crystal & symmetry & system & theory & relative change in volume ΔV/V$_{0}$ [%] \\
\hline
LaScO3 & P3m1 & at 4 GPa & DFT (r2SCAN) & -3.034 \\